Calculated properties

At the r2SCAN level, interstitial H near the interface of SiO2 on the polar faces of 4H-SiC (4.1 Å into the amorphous SiO2 from interface 2, the C face, (000-1), of 4H-SiC against SiO2, bonded to 1 O at charge +1, bonded to 1 Si at charge -1) (remark: one site in one model; the same calculation in HSE06 missed its lab check) shows an ε(+1/-1) − E_VBM, 4H-SiC of 2.47 eV.